Calculations on the gas-phase oxidative addition CuI + SiH2Cl2 → Cu(SiH2Cl)ClI with ωB97X-D3(BJ) (remark: a species has a lower, rearranged form; a species is a high-lying triplet, not what would really form) yield a Hirshfeld charge at the Cu center of the product of 0.30 e.